Simulation summary

HISS run on missing O atom near the interface of an Al2O3 film on Al0.25Ga0.75N(0001), 2.7 Å inside the a-Al2O3 layer, measured from interface 1 with the Ga-face (0001) of Al0.25Ga0.75N, site bonded to 4 Al atoms, with the Fermi level at the Al0.25Ga0.75N VBM and the O2 molecule as the chemical-potential reference (remark: one site in one model; not converged with the cell's size; a lower structure may be missing; not checked against measurements) finished: formation energy (q = +2) = -1.84 eV
a collision-limit estimate on r2SCAN-D4//PBE0-D3(BJ) run on gas-phase reaction GeCl3(NHEt) → GeCl3 + NHEt (remark: not checked against measurements) finished: upper bound on log10(k∞/s⁻¹) at 200 °C = -13.2, upper bound on log10(k∞/s⁻¹) at 300 °C = -7.5, upper bound on log10(k∞/s⁻¹) at 400 °C = -3.5
r2SCAN+rVV10 run on HfAl2O5 glass, reaction Hf-O + H2O → Hf-OH + H-O of one molecule with one Hf-O bond, one site picked for a low TS, d(Hf–O) = 2.07 Å, CN(attacked Hf) = 7 O, CN(leaving O) = 2 Al + 1 Hf, angles to the bond at O = 103°, 104° (remark: this method missed its lab check on reaction energies; a learned potential made the glass; other bonds change too; the search is unsure in glasses with a metal; the attacked bond doesn't fully break; includes a lasting rearrangement of the glass) finished: overall reaction energy from the free gas molecule and guest-free glass to the product (negative if downhill) = -0.82 eV
r2SCAN+rVV10 run on amorphous SiC:H dielectric whose H atomic fraction is 42% (represented by Si40C44H60), one CO molecule, static structure, most stable location in one simulation box, center-to-nearest-atom distance in undisturbed glass: 2.08 Å, shortest contact: C···H 2.01 Å (remark: the glass is a bond-switching model; for the intact gas, which may also react with the glass) finished: total Bader charge of the molecule = -0.07 e, bond distance within the molecule = 1.140 Å, max. atomic displ. (host atoms) = 0.18 Å, host strain energy = 0.11 eV
RPBE//r2SCAN+rVV10 run on otherwise clean Ge(001)-(2×1) surface, reaction SiH2Cl* → SiHCl* + H* (decomposition of an adsorbed fragment; the group's H moves to a surface Ge atom that is bonded to its site, and its Si atom bonds to a surface Ge atom that is bonded to its site) at neighbouring atoms of two dimers in one row (Ge-SiH2Cl and Ge-Cl), slab model with a 2.56 nm² lateral cell (remark: r2SCAN+rVV10 missed its lab check on barriers; a state with two lone dangling bonds may have a lower, spin-polarized form) finished: E_a from the start of the path = 0.78 eV, activation energy of the reverse reaction = 0.22 eV
ωB97M-V//ωB97X-D3(BJ) run on gas-phase dissociation RhMeF2⁻ → RhMeF⁻ + F (remark: not checked against measurements) finished: dissociation energy at 0 K = 4.70 eV
r2SCAN-D4/SMD//B3LYP-D4 with 12 explicit outer waters run on reaction [Co(C2H8N2)(H2O)4]²⁺ + C2H8N2 ⇌ [Co(C2H8N2)2(H2O)2]²⁺ + 2 H2O in aqueous solution, ligand, in any protonation state: ethylenediamine (remark: the same calculation in ωB97M-V/SMD missed its lab check; the method's mean absolute error on like measurements is 1.9 log units; a structure keeps a stray imaginary mode) finished: log K for binding at 25 °C = 7.9
r2SCAN+rVV10 run on short-circuited CoSi2(111)/wz-ZnO(0001)/CoSi2(111) heterostructure with each electrode terminated by its Si plane, 8 cation planes thick, fluorite-type CoSi2 strained to fit the film, abrupt single-domain model, at the interface that the polarization points away from (remark: not checked against measurements; an electrode reconstructed) finished: distance between the film's outermost cation plane and the first electrode plane = 2.42 Å, rumpling of the electrode's first atomic plane = 0.02 Å, Bader charge per unit area of the electrode half nearer the interface = 5.62 e/nm², average net Bader charge of the outermost O in the film = -1.38 e, signed distance from the film's outermost cation plane to its outermost oxygen atom (outward positive) = 0.75 Å
RPBE//rev-vdW-DF2 run on the reaction SiCl2I* → SiClI* + Cl* on Si-terminated IrSi(011) (axes b < a < c) (remark: not checked against measurements) finished: ΔE_r (each adsorbed species calculated separately) = -0.82 eV
DFT (LDA) run on rutile TiO2 with 2 Gd for Ti and 1 O vacancy in 12 formula units, lowest arrangement found, stress-free, space group P1, the ideal rutile cell's axes a ≤ b, single domain at 0 K and fixed strain (remark: the same calculation in r2SCAN+rVV10 missed its lab check; the rutile cell is partly reconstructed; the rutile cell can't hold a distortion that may lower it; the cell is polar, so this may be a frozen ferroelectric's response; undoped rutile TiO2 comes out much too soft) finished: min. principal dielectric constant (static) = 19.9, second-largest principal static dielectric constant = 41.4, maximum static dielectric eigenvalue ε_max = 115
HSE06 on r2SCAN+rVV10 geometries run on 5-layer stack of BN in Ab Ca Ac Cb Bc stacking, sites labeled bottom to top, uppercase for anions and lowercase for cations (remark: not checked against measurements) finished: E_C(M) − E_vac,top = -0.976 eV, layer-resolved CBM weight (layer 1, numbered bottom to top) = 2 %, layer-resolved CBM weight (layer 2, numbered bottom to top) = 9 %, layer-resolved CBM weight (layer 3, numbered bottom to top) = 26 %, layer-resolved CBM weight (layer 4, numbered bottom to top) = 40 %, layer-resolved CBM weight (layer 5, numbered bottom to top) = 24 %
r2SCAN+rVV10 run on hydroxylated α-Al2O3(0001) with 15.3 bridging OH/nm², reaction O-AlEt2* + H2O → O-AlEt(OH)* + C2H6 (co-reactant's ligand exchange; following O-H* + AlEt3 → O-AlEt2* + C2H6; the grafted Al is bonded to one O and one OH of the surface), slab model with a 1.37 nm² lateral cell (remark: not checked against measurements) finished: E_ads before reaction (negative = bound) = -0.70 eV, reaction energy from separated reactants to separated products = -1.81 eV, product-complex energy relative to the separated reactants (products adsorbed, not yet desorbed) = -2.11 eV, desorption energy of the volatile product = 0.30 eV
r2SCAN+rVV10 run on tetragonal (P42/nmc) ZrO2 with Gd on 6.25% of the cation sites and Ta on 6.25% of the cation sites, stress-free, one quasi-random Zr28Gd2Ta2O64 cell finished: calculated density = 6.512 g/cm³, effective polar phonon frequency = 212 cm-1
DFT-r2SCAN run on amorphous Ga-Zn-O with Ga:Zn = 1:2, Ga atom (neighbours O at 1.82, 1.87 and 1.90 Å; nearest metal Zn at 2.74 Å; 2.55 Å from the defect) with the most spin in its sphere at interstitial H (charge 0; as a hydroxyl; nearest metals Ga at 2.4 Å, Zn at 2.5 Å, Ga at 2.6 Å, Zn at 2.7 Å and Zn at 2.8 Å) (remark: a learned potential made the glass; this form is never the stable one in HSE06) finished: s-orbital spin population in the atom's PAW sphere = 0.088 electrons, p-orbital spin population in the atom's PAW sphere = 0.092 electrons, d spin density integrated over the atom's PAW sphere = 0.011 electrons
HSE06 ΔSCF on r2SCAN geometries run on diamond cubic silicon (space group Fd-3m), Sn on a lattice site adjacent to Zn on a lattice site, charge 0, atom: Si with 1 Zn at 2.31 Å and 3 Si at 2.34 to 2.36 Å, 2.3 Å from the defect (remark: such values missed their lab check; one k-point can split like atoms by about 0.3 eV; the frozen core may make Si's shifts 10 to 20% too large) finished: binding-energy shift of the Si 2p photoemission peak from its position in the defect-free material = -0.67 eV
transition-state theory on ωB97M-V//r2SCAN+rVV10 run on amorphous Si3N4 with 4.3 NH2 and 4.3 NH per nm², HfCl4 adsorbed on a full inhibitor layer of methanesulfonic acid (bound by MeSO3H + NH2* → CH3SO3* + NH3; 3.4 per nm²), 1.16 nm² cell (remark: not checked against measurements; one patch of a glass that a learned potential made; the slab has a lower form; with estimated vibrations) finished: Arrhenius activation energy of molecular desorption at 250 °C = 1.63 eV, decadic logarithm of the molecular desorption rate constant in s⁻¹ at 150 °C = -1.7, decadic logarithm of the molecular desorption rate constant in s⁻¹ at 250 °C = 2.0, decadic logarithm of the molecular desorption rate constant in s⁻¹ at 350 °C = 4.5